Relaxed structures from a DFT study of an O vacancy near the interface of amorphous Al2O3 on β-Ga2O3(-201)

They can include metastable forms and reference structures, such as a clean host or a free molecule. Learned potentials proposed many of the starting structures, and made any amorphous part.

A reaction's end (Al48Ga60H2O161, charge +2), relaxed in r2SCAN:
271
Lattice="10.5862 0 0 0.3246 10.5813 0 0 0 25.3893" pbc="T T T"
Al 0.472 9.929 0.013
Ga 5.989 8.668 0.122
Ga 3.701 6.649 0.192
Ga 9.897 2.247 0.328
Ga 7.84 0.127 0.405
Ga 1.702 4.239 0.405
O 3.39 4.851 0.816
O 5.465 6.936 0.801
O 0.997 2.682 1.081
O 6.238 4.005 1.131
O 0.403 5.508 1.08
O 7.609 9.071 1.067
O 4.78 9.931 1.104
O 9.6 0.456 1.184
O 3.893 1.902 1.213
O 8.401 6.124 1.169
O 6.666 1.403 1.275
O 2.635 7.667 1.282
O 10.496 8.476 1.321
O 1.857 10.417 1.293
O 8.859 3.356 1.436
Ga 4.358 3.748 2.048
Ga 6.484 5.862 2.001
Ga 3.227 9.262 2.131
Ga 2.092 1.595 2.184
Ga 1.061 7.16 2.22
Ga 8.713 8.001 2.173
Ga 5.086 0.778 2.383
Ga 7.297 2.869 2.447
Ga 9.419 4.921 2.462
Ga 10.858 10.097 2.614
O 4.966 5.284 3.12
O 2.793 3.186 3.171
O 7.156 7.336 3.187
O 3.319 0.373 3.253
O 5.52 2.531 3.289
O 7.691 4.609 3.333
O 9.911 6.7 3.265
O 2.085 6.024 3.444
O 4.302 8.183 3.437
O 1.527 8.818 3.377
O 0.657 1.062 3.477
O 9.291 9.414 3.499
O 6.449 10.261 3.541
O 8.329 1.747 3.633
O 10.535 3.925 3.604
Ga 3.811 6.475 3.929
Ga 6.007 8.527 3.98
Ga 7.805 0.076 4.137
Ga 10.033 2.243 4.131
Ga 1.687 4.338 4.063
Ga 3.129 0.568 5.074
Ga 5.35 2.722 5.113
Ga 9.769 6.882 5.114
Ga 7.587 4.704 5.158
Ga 1.472 8.932 5.196
O 4.832 1.035 5.619
O 7.057 3.047 5.742
O 9.24 5.234 5.75
O 3.124 9.466 5.742
O 0.842 7.317 5.76
O 2.051 1.761 5.937
O 4.195 3.868 5.913
O 1.487 4.51 5.939
O 6.373 5.88 5.857
O 3.681 6.629 5.859
O 5.957 8.725 5.932
O 0.319 10.21 5.896
O 7.669 0.144 6.037
O 9.86 2.387 5.991
O 8.625 8.054 6.036
Ga 5.825 0.032 6.799
Ga 7.037 7.319 6.812
Ga 9.43 9.613 6.827
Ga 4.824 5.366 6.933
Ga 1.9 6.242 6.947
Ga 4.122 8.35 6.922
Ga 0.54 1.179 6.98
Ga 8.115 2.03 7.005
Ga 2.679 3.269 6.973
Ga 10.296 4.158 6.974
O 5.327 7.133 7.937
O 2.552 7.793 7.948
O 4.795 9.905 7.947
O 9.321 0.743 7.956
O 6.538 1.409 7.959
O 0.919 2.913 7.986
O 8.733 3.571 8.008
O 3.108 5.035 7.98
O 0.338 5.686 7.997
O 1.578 0.068 8.184
O 3.745 2.181 8.171
O 5.898 4.312 8.181
O 8.057 6.45 8.188
O 10.267 8.563 8.186
H 7.677 9.238 8.426
H 6.927 9.265 8.451
Ga 3.274 0.501 8.752
Ga 5.419 2.637 8.777
Ga 7.575 4.765 8.785
Ga 9.762 6.88 8.77
Ga 1.401 8.974 8.751
Ga 9.165 0.892 9.82
Ga 5.19 7.284 9.813
Ga 0.78 3.044 9.851
Ga 2.985 5.166 9.855
O 9.1 9.762 10.343
O 0.284 1.347 10.359
O 2.487 3.478 10.371
O 4.685 5.611 10.396
O 6.899 7.619 10.381
O 3.12 0.656 10.605
O 8.011 2.083 10.61
O 5.281 2.782 10.636
O 10.206 4.24 10.623
O 9.677 6.996 10.637
O 4.038 8.471 10.601
O 1.291 9.093 10.609
O 7.474 4.864 10.652
O 1.834 6.357 10.658
O 6.184 10.578 10.691
Ga 7.432 9.285 10.877
Ga 1.342 0.311 11.608
Ga 8.665 3.616 11.623
Ga 2.497 7.879 11.637
Ga 10.18 8.733 11.628
Ga 6.444 1.583 11.692
Ga 3.509 2.441 11.654
Ga 5.673 4.543 11.694
Ga 0.261 5.769 11.673
Ga 7.889 6.541 11.687
Ga 4.595 10.033 11.669
O 8.371 8.333 12.437
O 1.958 1.835 12.602
O 4.106 3.987 12.636
O 10.71 10.295 12.605
O 4.699 1.205 12.73
O 6.919 3.29 12.722
O 6.317 6.061 12.695
O 2.876 9.625 12.656
O 7.525 0.394 12.792
O 9.702 2.574 12.812
O 1.292 4.692 12.838
O 9.115 5.466 12.763
O 0.645 7.553 12.787
O 5.73 8.911 12.8
O 3.466 6.865 12.938
Ga 9.219 0.895 13.353
Ga 0.804 3.019 13.393
Ga 2.953 5.172 13.463
Ga 5.165 7.275 13.471
Ga 7.344 9.375 13.585
Al 2.782 9.746 14.441
Al 4.649 1.222 14.544
Al 6.885 3.389 14.54
Al 9.134 5.518 14.6
Al 0.554 7.658 14.62
O 4.455 10.144 14.916
O 6.297 1.752 14.97
O 8.549 3.894 15.037
O 1.289 0.275 15.124
O 0.185 5.986 15.107
O 9.063 0.979 15.176
O 0.725 2.939 15.212
O 5.663 4.543 15.196
O 2.155 8.253 15.161
O 2.877 5.068 15.264
O 8.001 6.717 15.28
O 5.337 7.394 15.308
O 7.255 9.505 15.349
O 3.511 2.326 15.357
O 9.954 8.776 15.385
Al 6.436 6.083 15.919
Al 1.837 1.736 16.017
Al 4.057 3.913 16.104
Al 7.284 0.727 16.168
Al 9.631 2.767 16.209
Al 5.529 9.061 16.214
Al 10.488 10.377 16.172
Al 1.353 5.169 16.452
Al 8.454 8.314 16.481
O 7.951 2.312 17.014
Al 2.321 8.328 16.981
O 5.605 0.163 17.054
O 0.091 1.399 17.111
O 10.467 4.192 17.181
O 1.485 6.796 17.334
O 3.93 9.069 17.264
O 8.706 10.235 17.266
O 2.645 4.183 17.425
O 6.948 5.255 17.377
O 6.73 8.087 17.361
O 1.021 9.487 17.435
O 2.582 1.056 17.55
O 5.094 3.527 17.657
O 9.302 7.194 17.708
Al 4.067 0.166 17.933
Al 6.97 3.411 18.091
Al 1.051 0.45 18.292
Al 8.215 5.931 18.374
Al 3.808 4.115 18.724
Al 0.324 7.403 18.703
Al 7.784 0.505 18.871
Al 10.213 4.086 18.919
O 8.459 4.239 18.988
O 6.628 1.897 19.149
Al 6.613 8.248 19.141
O 10.695 5.731 19.552
O 2.096 7.894 19.608
O 4.363 0.437 19.675
O 4.173 5.558 19.659
O 7.478 6.784 19.73
O 4.911 8.331 19.721
O 7.535 9.606 19.737
O 0.467 2.848 19.843
O 9.146 0.668 19.91
O 10.297 8.57 19.925
O 1.166 0.155 19.953
O 3.491 2.926 19.989
Al 3.597 7.166 20.123
Al 5.218 2.055 20.271
Al 1.943 3.047 20.807
Al 1.232 9.09 20.847
Al 4.408 9.704 20.803
Al 10.536 1.255 20.911
Al 9.063 9.575 20.884
O 5.82 3.708 20.951
Al 5.033 5.287 21.331
Al 0.331 5.801 21.301
Al 7.99 6.471 21.402
O 1.668 4.638 21.656
O 9.25 5.219 21.841
O 4.083 6.843 21.807
O 2.909 9.404 21.766
O 1.577 1.803 21.945
O 8.651 8.008 21.93
O 10.608 10.217 21.932
O 5.413 1.459 21.967
O 0.913 7.303 21.994
O 6.409 6.223 22.081
O 5.533 9.302 22.1
O 9.507 2.191 22.242
O 8.151 10.522 22.331
Al 6.164 0.052 22.745
Al 5.618 3.123 22.742
O 4.299 4.39 22.756
Al 5.485 7.621 22.827
Al 8.905 3.72 22.891
Al 9.268 0.63 23.212
Al 2.657 4.741 23.151
O 7.204 3.691 23.472
Al 3.107 9.383 23.552
Al 1.748 1.698 23.665
Al 0.983 7.349 23.726
Al 8.63 8.277 23.673
O 6.924 7.946 24
O 3.063 0.506 24.093
O 2.074 3.385 24.137
O 2.184 6.096 24.22
O 9.872 7.03 24.244
O 4.269 8.125 24.198
O 1.532 8.927 24.265
O 0.246 1.013 24.36
O 5.283 2.405 24.393
O 9.758 4.125 24.42
O 9.413 9.714 24.416
O 6.215 10.484 24.508
O 8.267 1.666 24.684
Al 4.497 0.963 25.117
Al 6.831 2.877 25.111
Al 9.588 5.646 25.29

A reaction's end (Al48Ga60H2O161, charge +2), relaxed in HSE06:
271
Lattice="10.5862 0 0 0.3246 10.5813 0 0 0 25.3893" pbc="T T T"
Al 0.46 9.946 0.011
Ga 5.97 8.68 0.106
Ga 3.67 6.663 0.189
Ga 9.873 2.26 0.334
Ga 7.83 0.135 0.413
Ga 1.679 4.247 0.407
O 3.363 4.86 0.821
O 5.439 6.945 0.784
O 0.98 2.688 1.081
O 6.221 4.005 1.145
O 0.382 5.518 1.086
O 7.588 9.081 1.063
O 4.763 9.937 1.118
O 9.587 0.461 1.186
O 3.88 1.907 1.226
O 8.381 6.118 1.181
O 6.649 1.401 1.297
O 2.613 7.673 1.299
O 10.47 8.483 1.341
O 1.838 10.422 1.308
O 8.842 3.353 1.466
Ga 6.449 5.871 1.985
Ga 4.33 3.756 2.051
Ga 3.207 9.273 2.131
Ga 2.069 1.602 2.193
Ga 1.033 7.171 2.23
Ga 8.688 8.012 2.175
Ga 5.071 0.781 2.386
Ga 7.273 2.873 2.458
Ga 9.379 4.931 2.479
Ga 10.832 10.098 2.615
O 4.936 5.3 3.109
O 2.765 3.199 3.168
O 7.125 7.34 3.164
O 3.305 0.386 3.27
O 5.499 2.531 3.315
O 9.875 6.708 3.283
O 7.666 4.594 3.372
O 4.275 8.192 3.439
O 1.487 8.83 3.4
O 0.626 1.066 3.479
O 2.057 6.035 3.452
O 9.254 9.435 3.504
O 10.508 3.933 3.614
O 6.425 10.269 3.575
O 8.297 1.76 3.675
Ga 3.78 6.488 3.921
Ga 5.985 8.523 3.958
Ga 10.011 2.251 4.126
Ga 1.657 4.35 4.056
Ga 7.782 0.087 4.167
Ga 3.127 0.551 5.093
Ga 5.336 2.697 5.135
Ga 9.736 6.891 5.134
Ga 7.567 4.692 5.196
Ga 1.412 8.948 5.22
O 4.825 1.021 5.681
O 7.026 3.032 5.818
O 9.224 5.231 5.763
O 0.813 7.317 5.769
O 3.081 9.458 5.751
O 2.04 1.746 5.944
O 4.193 3.857 5.933
O 1.474 4.511 5.937
O 6.377 5.889 5.889
O 3.662 6.629 5.859
O 5.926 8.695 5.911
O 9.86 2.377 5.998
O 10.836 10.198 5.96
O 7.614 0.194 6.091
O 8.597 8.069 6.061
Ga 6.123 10.463 6.756
Ga 4.804 5.389 6.919
Ga 7.024 7.333 6.869
Ga 4.07 8.337 6.942
Ga 9.362 9.606 6.936
Ga 0.537 1.165 6.989
Ga 8.172 2.041 6.993
Ga 2.644 3.279 6.955
Ga 10.286 4.168 6.992
Ga 1.876 6.246 6.955
O 4.755 9.906 7.934
O 9.263 0.759 8.015
O 0.899 2.912 7.991
O 8.711 3.581 8
O 3.098 5.041 7.986
O 0.327 5.686 8
O 5.307 7.148 7.951
O 2.516 7.792 7.951
O 6.441 1.451 8.112
O 1.56 0.059 8.196
O 3.691 2.191 8.165
O 5.894 4.353 8.175
O 8.059 6.445 8.218
O 10.257 8.552 8.235
H 7.413 9.344 8.273
Ga 3.253 0.501 8.76
Ga 5.245 2.811 8.841
Ga 7.575 4.767 8.825
Ga 9.765 6.865 8.807
Ga 1.387 8.97 8.796
H 6.585 0.952 8.937
Ga 5.188 7.257 9.843
Ga 9.238 0.9 9.91
Ga 0.81 3.055 9.868
Ga 2.977 5.182 9.872
Ga 7.394 9.327 9.943
O 0.353 1.35 10.374
O 2.525 3.475 10.368
O 4.692 5.583 10.396
O 6.884 7.657 10.416
O 9.088 9.791 10.422
O 5.918 0.044 10.556
O 3.16 0.644 10.606
O 8.041 2.105 10.605
O 10.228 4.245 10.621
O 4.034 8.462 10.591
O 1.281 9.098 10.637
O 5.294 2.796 10.668
O 7.48 4.885 10.672
O 1.833 6.366 10.66
O 9.676 6.992 10.659
Ga 1.376 0.287 11.643
Ga 4.663 10.009 11.623
Ga 6.502 1.56 11.702
Ga 3.538 2.437 11.687
Ga 8.683 3.66 11.659
Ga 5.702 4.556 11.738
Ga 0.27 5.774 11.694
Ga 7.912 6.627 11.744
Ga 2.48 7.89 11.668
Ga 10.114 8.733 11.707
O 1.99 1.832 12.609
O 8.528 8.192 12.649
O 10.721 10.309 12.613
O 4.752 1.181 12.703
O 6.938 3.298 12.733
O 4.126 3.988 12.654
O 6.327 6.089 12.691
O 2.898 9.624 12.659
O 7.552 0.441 12.819
O 9.735 2.572 12.801
O 1.32 4.682 12.831
O 9.13 5.42 12.767
O 0.695 7.545 12.791
O 5.719 8.927 12.788
O 3.488 6.857 12.928
Ga 9.239 0.909 13.371
Ga 0.828 3.016 13.399
Ga 7.384 9.364 13.441
Ga 2.97 5.176 13.474
Ga 5.175 7.304 13.467
Al 2.803 9.737 14.443
Al 4.679 1.208 14.531
Al 6.902 3.382 14.554
Al 9.152 5.5 14.607
Al 0.57 7.649 14.624
O 4.467 10.145 14.914
O 6.311 1.754 14.976
O 8.567 3.876 15.049
O 1.309 0.258 15.128
O 0.204 5.975 15.105
O 9.095 0.984 15.19
O 0.745 2.916 15.213
O 5.679 4.535 15.201
O 2.174 8.243 15.158
O 3.535 2.312 15.349
O 2.889 5.053 15.268
O 8.023 6.683 15.303
O 5.356 7.387 15.299
O 7.274 9.498 15.263
O 9.989 8.765 15.402
Al 6.447 6.078 15.918
Al 1.861 1.717 16.009
Al 7.308 0.69 16.13
Al 4.07 3.899 16.108
Al 9.65 2.741 16.215
Al 5.571 9.06 16.173
Al 10.502 10.363 16.185
Al 8.464 8.302 16.44
Al 1.372 5.162 16.458
O 5.638 0.141 17.042
O 7.967 2.284 17.03
Al 2.343 8.322 16.973
O 0.116 1.383 17.117
O 10.49 4.177 17.18
O 3.956 9.056 17.247
O 8.718 10.219 17.245
O 1.5 6.795 17.337
O 6.752 8.085 17.337
O 2.664 4.183 17.427
O 6.939 5.252 17.382
O 1.046 9.475 17.443
O 2.61 1.039 17.541
O 5.1 3.525 17.663
O 9.309 7.194 17.703
Al 4.096 0.144 17.913
Al 6.978 3.406 18.08
Al 1.085 0.438 18.283
Al 8.212 5.941 18.36
Al 3.818 4.115 18.729
Al 0.326 7.41 18.692
Al 7.782 0.518 18.839
Al 10.214 4.098 18.912
O 8.463 4.25 18.97
Al 6.623 8.256 19.114
O 6.626 1.907 19.151
O 10.693 5.739 19.552
O 2.104 7.903 19.615
O 4.369 0.435 19.661
O 4.169 5.558 19.67
O 7.477 6.792 19.718
O 4.921 8.332 19.714
O 7.539 9.615 19.715
O 9.125 0.672 19.912
O 0.452 2.863 19.854
O 10.305 8.578 19.919
O 1.154 0.172 19.951
O 3.483 2.93 19.994
Al 3.603 7.171 20.12
Al 5.215 2.057 20.269
Al 1.932 3.055 20.806
Al 1.232 9.103 20.831
Al 4.408 9.705 20.789
Al 10.519 1.267 20.901
Al 9.059 9.585 20.863
O 5.803 3.71 20.964
Al 5.024 5.291 21.337
Al 0.32 5.806 21.298
Al 7.982 6.478 21.39
O 1.658 4.645 21.658
O 9.238 5.223 21.844
O 4.083 6.854 21.806
O 2.906 9.417 21.758
O 1.558 1.817 21.947
O 8.648 8.012 21.915
O 10.597 10.228 21.925
O 5.41 1.464 21.969
O 0.902 7.301 22
O 6.403 6.232 22.075
O 5.52 9.314 22.097
O 9.486 2.196 22.252
O 8.14 10.506 22.348
Al 6.152 0.056 22.748
Al 5.601 3.128 22.742
O 4.285 4.401 22.765
Al 5.478 7.633 22.815
Al 8.886 3.728 22.898
Al 2.642 4.752 23.15
Al 9.262 0.629 23.204
O 7.186 3.691 23.479
Al 3.097 9.396 23.542
Al 8.618 8.304 23.65
Al 1.725 1.712 23.663
Al 0.967 7.361 23.725
O 6.914 7.967 23.988
O 3.04 0.52 24.097
O 2.047 3.401 24.138
O 2.175 6.111 24.222
O 9.854 7.046 24.248
O 4.257 8.141 24.194
O 1.522 8.937 24.268
O 0.229 1.025 24.366
O 5.265 2.413 24.399
O 9.723 4.135 24.437
O 9.407 9.725 24.42
O 6.186 10.493 24.511
O 8.245 1.676 24.706
Al 4.476 0.975 25.118
Al 6.813 2.882 25.111
Al 9.572 5.663 25.296

A reaction's end (Al48Ga60H2O161, charge +2), relaxed in HSE06:
271
Lattice="10.5862 0 0 0.3246 10.5813 0 0 0 25.3893" pbc="T T T"
Al 0.468 9.931 0.008
Ga 5.981 8.673 0.109
Ga 3.688 6.652 0.188
Ga 9.886 2.246 0.329
Ga 7.839 0.129 0.405
Ga 1.691 4.239 0.399
O 3.377 4.851 0.806
O 5.455 6.938 0.781
O 0.992 2.679 1.068
O 6.231 4.002 1.127
O 0.395 5.508 1.074
O 7.603 9.073 1.051
O 4.771 9.933 1.102
O 9.596 0.455 1.176
O 3.887 1.9 1.211
O 8.397 6.122 1.168
O 6.658 1.404 1.269
O 2.628 7.666 1.286
O 10.487 8.476 1.324
O 1.845 10.415 1.294
O 8.853 3.353 1.438
Ga 4.346 3.75 2.04
Ga 6.469 5.866 1.985
Ga 3.218 9.265 2.123
Ga 2.079 1.596 2.183
Ga 1.05 7.163 2.219
Ga 8.702 8.005 2.167
Ga 5.076 0.781 2.376
Ga 7.287 2.87 2.44
Ga 9.405 4.922 2.458
Ga 10.848 10.095 2.607
O 4.951 5.292 3.099
O 3.307 0.377 3.25
O 2.777 3.193 3.157
O 7.138 7.343 3.165
O 5.509 2.532 3.286
O 7.682 4.604 3.332
O 9.899 6.698 3.266
O 2.075 6.025 3.443
O 4.291 8.183 3.433
O 1.509 8.819 3.378
O 0.638 1.065 3.467
O 9.273 9.424 3.484
O 6.44 10.264 3.535
O 8.317 1.748 3.634
O 10.523 3.924 3.601
Ga 3.8 6.477 3.922
Ga 5.995 8.531 3.965
Ga 7.794 0.079 4.14
Ga 10.019 2.244 4.129
Ga 1.673 4.34 4.056
Ga 3.122 0.554 5.073
Ga 5.345 2.708 5.111
Ga 9.766 6.868 5.114
Ga 7.586 4.684 5.156
Ga 1.458 8.924 5.196
O 4.825 1.023 5.612
O 7.05 3.031 5.742
O 9.234 5.221 5.746
O 3.112 9.453 5.733
O 0.837 7.307 5.756
O 2.049 1.742 5.947
O 4.195 3.85 5.921
O 1.486 4.499 5.936
O 6.371 5.855 5.86
O 3.681 6.618 5.855
O 5.955 8.713 5.921
O 10.895 10.194 5.912
O 7.661 0.129 6.039
O 9.856 2.376 5.992
O 8.624 8.039 6.042
Ga 5.804 0.01 6.792
Ga 7.027 7.302 6.79
Ga 9.416 9.601 6.842
Ga 4.815 5.355 6.932
Ga 1.892 6.233 6.947
Ga 4.11 8.341 6.92
Ga 0.532 1.169 6.98
Ga 8.108 2.02 7.008
Ga 2.673 3.259 6.971
Ga 10.289 4.149 6.976
O 5.325 7.132 7.93
O 2.539 7.789 7.94
O 4.768 9.902 7.929
O 9.309 0.741 7.965
O 6.527 1.39 7.956
O 0.913 2.91 7.988
O 8.719 3.57 7.998
O 3.102 5.034 7.98
O 0.324 5.685 7.988
O 1.567 0.062 8.192
O 3.74 2.175 8.175
O 5.894 4.299 8.183
O 8.048 6.449 8.186
O 10.263 8.557 8.196
H 7.444 9.026 8.44
H 7.472 9.776 8.456
Ga 3.263 0.495 8.749
Ga 5.413 2.626 8.778
Ga 7.566 4.763 8.782
Ga 9.754 6.877 8.771
Ga 1.395 8.968 8.755
Ga 9.184 0.894 9.833
Ga 5.208 7.291 9.806
Ga 0.795 3.044 9.854
Ga 2.999 5.167 9.857
O 0.301 1.349 10.363
O 2.5 3.479 10.369
O 4.699 5.617 10.386
O 6.918 7.631 10.363
O 9.123 9.774 10.374
O 3.132 0.648 10.605
O 8.027 2.079 10.623
O 5.292 2.776 10.637
O 10.221 4.233 10.635
O 7.486 4.862 10.65
O 9.685 6.991 10.64
O 4.058 8.465 10.613
O 1.304 9.084 10.615
O 1.85 6.35 10.674
O 6.205 10.576 10.715
Ga 7.454 9.286 10.883
Ga 1.356 0.31 11.614
Ga 8.675 3.616 11.626
Ga 2.515 7.877 11.638
Ga 10.195 8.734 11.641
Ga 6.455 1.585 11.703
Ga 3.52 2.442 11.657
Ga 5.682 4.546 11.692
Ga 0.269 5.768 11.68
Ga 7.901 6.544 11.683
Ga 4.607 10.033 11.674
O 8.371 8.338 12.435
O 1.966 1.842 12.595
O 4.111 3.998 12.624
O 10.725 10.3 12.61
O 4.705 1.209 12.736
O 6.924 3.294 12.726
O 6.322 6.071 12.678
O 2.886 9.625 12.66
O 7.537 0.398 12.806
O 9.71 2.573 12.818
O 1.298 4.691 12.847
O 9.121 5.468 12.765
O 0.643 7.553 12.797
O 5.737 8.912 12.808
O 3.476 6.866 12.948
Ga 9.231 0.895 13.359
Ga 0.811 3.018 13.394
Ga 2.959 5.172 13.465
Ga 5.176 7.277 13.471
Ga 7.347 9.381 13.588
Al 2.79 9.743 14.444
Al 6.893 3.387 14.546
Al 4.655 1.222 14.552
Al 9.143 5.517 14.602
Al 0.555 7.659 14.629
O 4.459 10.144 14.918
O 6.302 1.753 14.974
O 8.556 3.895 15.038
O 1.297 0.268 15.127
O 0.191 5.987 15.112
O 9.072 0.976 15.18
O 0.729 2.923 15.21
O 5.672 4.542 15.2
O 2.155 8.255 15.165
O 2.881 5.058 15.263
O 8.011 6.713 15.284
O 5.355 7.393 15.306
O 3.518 2.323 15.368
O 9.958 8.777 15.395
O 7.264 9.504 15.352
Al 6.448 6.082 15.918
Al 1.841 1.727 16.017
Al 4.06 3.913 16.114
Al 7.292 0.727 16.171
Al 9.641 2.764 16.208
Al 5.539 9.059 16.216
Al 10.494 10.378 16.176
Al 1.365 5.173 16.458
Al 8.457 8.318 16.488
O 7.956 2.317 17.009
Al 2.321 8.333 16.983
O 5.607 0.159 17.052
O 0.097 1.396 17.111
O 10.484 4.186 17.18
O 1.486 6.803 17.337
O 3.934 9.066 17.26
O 8.704 10.241 17.271
O 2.663 4.201 17.43
O 6.95 5.259 17.378
O 6.737 8.088 17.365
O 1.024 9.49 17.437
O 2.585 1.05 17.549
O 5.1 3.537 17.665
O 9.302 7.198 17.713
Al 4.069 0.161 17.928
Al 6.975 3.414 18.084
Al 1.056 0.45 18.29
Al 8.213 5.939 18.373
Al 3.817 4.124 18.732
Al 0.326 7.404 18.707
Al 7.78 0.505 18.874
Al 10.213 4.093 18.914
O 8.462 4.246 18.974
O 6.63 1.902 19.144
Al 6.616 8.249 19.142
O 10.69 5.734 19.553
O 2.099 7.899 19.608
O 4.363 0.44 19.669
O 4.171 5.565 19.669
O 7.476 6.785 19.73
O 4.912 8.336 19.719
O 7.537 9.606 19.737
O 0.458 2.854 19.844
O 9.136 0.667 19.919
O 10.302 8.574 19.924
O 1.157 0.164 19.952
O 3.485 2.931 19.988
Al 3.597 7.173 20.129
Al 5.218 2.059 20.267
Al 1.935 3.05 20.803
Al 1.231 9.097 20.838
Al 4.408 9.709 20.797
Al 10.527 1.259 20.912
Al 9.065 9.577 20.883
O 5.808 3.71 20.952
Al 5.027 5.29 21.336
Al 0.321 5.799 21.301
Al 7.985 6.471 21.402
O 1.661 4.639 21.652
O 9.241 5.216 21.839
O 4.085 6.85 21.808
O 2.908 9.407 21.757
O 1.565 1.81 21.942
O 8.653 8.005 21.922
O 10.605 10.219 21.929
O 5.42 1.461 21.959
O 0.909 7.296 21.994
O 6.404 6.227 22.079
O 5.525 9.311 22.095
O 9.496 2.19 22.246
O 8.149 10.507 22.342
Al 6.161 0.053 22.744
Al 5.609 3.123 22.737
O 4.29 4.392 22.755
Al 5.482 7.63 22.82
Al 8.894 3.718 22.895
Al 2.648 4.744 23.145
Al 9.266 0.628 23.21
O 7.194 3.683 23.471
Al 3.104 9.387 23.544
Al 1.735 1.703 23.66
Al 0.977 7.352 23.721
Al 8.626 8.292 23.659
O 6.92 7.96 23.986
O 3.051 0.512 24.087
O 2.058 3.392 24.129
O 2.181 6.102 24.213
O 9.864 7.037 24.24
O 4.263 8.132 24.19
O 1.529 8.929 24.26
O 0.239 1.015 24.358
O 5.273 2.404 24.387
O 9.739 4.133 24.42
O 9.414 9.717 24.414
O 6.198 10.487 24.503
O 8.26 1.665 24.686
Al 4.487 0.965 25.111
Al 6.82 2.869 25.107
Al 9.582 5.654 25.287
